Computed values

Task: estimate the DFT-HSE06 result for a (110) slab of Mn3MoTi2 (ca. 8 Å thick, outermost manganese exchanged for cobalt).
Answer: average DOS within approximately ±0.2 eV of the Fermi level 0.510 states/eV per atom

Q: What does TM give for the neutral tantalum vacancy (next to 5 Se and 1 Te) in Mo2Ta2Se5Te3 (No. 1) (calculated in a cell of 24 atoms)?
A: The average DOS within approximately ±0.4 eV of the Fermi level is 0.319 states/eV per atom.

Q: What does HISS give for Ti6CuTe2 (P-62m)?
A: The average DOS within approximately ±0.2 eV of the Fermi level is 0.298 states/eV per atom.

Q: What does r2SCAN+D3(BJ) give for a chlorine dopant on a selenium site (next to 1 Ti and 2 Zr) in TiZrSe4 (No. 10) (on 1 of 16 sublattice sites)?
A: The average DOS within approximately ±0.4 eV of the Fermi level is 0.367 states/eV per atom.

Task: estimate the DFT-r2SCAN result for a gallium dopant on an iron site (site 1 of 2) in Fe4Cs7F15 (No. 14) (on 1 of 8 sublattice sites).
Answer: net magnetic moment of the simulation cell (spin only) 27 Bohr magnetons and maximum spin magnetic moment on a single atom 3.519 Bohr magnetons

Q: What does DFT-r2SCAN give for a (001) film of RhPtPd4 (about 13 Å thick (on the ordered crystal's own axes))?
A: The work function φ is 4.90 eV.

Task: estimate the DFT-HSE06 result for a (110) slab of CuFe2Zr3 (No. 123) (4.4 Å thick) (remark: doubtful).
Answer: average DOS within approximately ±0.2 eV of the Fermi level 0.626 states/eV per atom

Task: estimate the HISS result for a (11-20) slab of ZnCd2Se3 (No. 156) (10.5 Å thick).
Answer: electron affinity (EA) 3.93 eV